## V_Ga + 2 H near the Al2O3/GaN(0001) interface, 3.4 Å into the GaN from its (0001) gallium-face interface with Al2O3 (interface 1)
HSE06 results
remark: one site in one model; a metastable level; includes a wider rearrangement of the stack; this method missed its lab check
defect transition level (+4/+3) above E_V of GaN: 0.36 eV
defect transition level (+2/+1) above E_V of GaN: 1.78 eV
defect transition level (+1/0) above E_V of GaN: 0.89 eV

## V_N–H complex near the pseudomorphic Al0.25Ga0.75N/GaN(0001) interface, 1.6 Å into the Al0.25Ga0.75N from interface 2, the N face, (000-1), of GaN against Al0.25Ga0.75N
TASK results
remark: one site in one model; the passivant doesn't stay bonded at the defect; the same calculation in HSE06 missed its lab check
defect transition level (+2/0) above E_V of GaN: 1.83 eV

## Ga vacancy near the GaN(0001)/Al2SiO5 interface, interface 2: N-polar GaN(000-1) against Al2SiO5, site 4.1 Å into GaN with 4 N neighbours
HISS results
remark: one site in one model; a metastable level in HSE06; the defect moves or rebonds away from this site; not converged with the cell's size; the same calculation in HSE06 missed its lab check
defect transition level (+3/+1) above E_V of GaN: 1.24 eV
defect transition level (+2/+1) above E_V of GaN: 1.25 eV

## V_O near the SiO2/GaN(1-100) interface, within a-SiO2, 5.4 Å beyond interface 1, first shell of 2 Si
r²SCAN results
remark: one site in one model; a metastable level in HSE06; the same calculation in HSE06 missed its lab check
defect transition level (+2/+1) above E_V of GaN: 0.92 eV

## an N vacancy near the interface of Si3N4 on the polar faces of GaN, 2.2 Å into the amorphous Si3N4 from interface 2, the N face, (000-1), of GaN against Si3N4, at a site bonded to 3 Si
TASK results
remark: one site in one model; a metastable level in HSE06; a nearby site is lower; a lower state of another sort isn't counted; its rebonding leaves an atom further out short of a bond; not converged with the cell's size; the same calculation in HSE06 missed its lab check
defect transition level (+3/+2) above E_V of GaN: 1.43 eV

## interstitial H near the interface of pseudomorphic Al0.5Ga0.5N on GaN(0001), 2.7 Å into the GaN from interface 1, the Ga face, (0001), of GaN against Al0.5Ga0.5N, bonded to 1 N at charge +1, bonded to 3 Ga at charge -1
TASK results
remark: one site in one model; its depth differs with its charge; the same calculation in HSE06 missed its lab check
defect transition level (+1/-1) above E_V of GaN: 2.43 eV

## Ga vacancy near the GaN(0001)/HfO2 interface, 6.1-Å depth in GaN relative to interface 1, (0001) (Ga-polar) GaN face adjoining HfO2, bonded to 4 N atoms
r²SCAN results
remark: one site in one model; the same calculation in HSE06 missed its lab check
defect transition level (0/-1) above E_V of GaN: 0.93 eV